HgZnO2 in R-3m | ensemble Monte Carlo (on r2SCAN's valleys corrected by HSE06) (remark: with imaginary phonons left out) | drift velocity of electrons at 100 kV/cm and 600 K 0.76 10⁷ cm/s